{"formula": "ordered Zr0.25Ti0.75TaSi", "sg": "I4mm, No. 107", "xc": "optB88-vdW", "remark": "doubtful: it includes the strain energy of another functional's geometry", "excess enthalpy over a mechanical mixture of P4/nmm ZrTaSi and P4/nmm TiTaSi [meV atom⁻¹]": 12.79}